Calculated properties

## amorphous InGaZnO4 (cooled at 3 K/ps), Zn atom (bonded to 4 O; 3.20 Å from the defect) at an O vacancy holding one H (charge +1; as H on metal; the missing O was bonded to 2 In and 1 Ga; nearest metals Ga at 1.8 Å, In at 2.0 Å, In at 2.4 Å, Zn at 3.2 Å and Zn at 3.3 Å)
LAK on r2SCAN geometries results
remark: such values missed their lab check; a learned potential made the glass
quadrupole coupling C_Q of ⁶⁷Zn: 23.4 MHz